- AuPO3 [C222_1]: PBEsol, on the structure from vdW-DF3-opt2, of the electrons alone refractive index calculated with the PBEsol functional 1.867, PBEsol-calculated refractive-index anisotropy Δn 0.170
- ZrSn2S6 [C2/m]: PBEsol, on the structure from r2SCAN, of the electrons alone, at long wavelengths refractive index calculated with the PBEsol functional 2.822, PBEsol-calculated refractive-index anisotropy Δn 0.966
- RbAuP [Cmce]: PBEsol, on the structure from r2SCAN+rVV10, of the electrons alone, at long wavelengths refractive index calculated with the PBEsol functional 2.789, PBEsol-calculated refractive-index anisotropy Δn 0.824
- SrC4O4 [I-4m2]: PBEsol, on the structure from r2SCAN, of the electrons alone, at long wavelengths refractive index calculated with the PBEsol functional 1.743, PBEsol-calculated refractive-index anisotropy Δn 0.404